Within r2SCAN with HSE06's shift, amorphous Si31Zr24Al23B22 oxide (remark: a learned potential made the glass) is found to have a calculated optical band gap E_g from the Tauc plot of 5.67 eV and a refractive index at a wavelength of 633 nm of 1.695.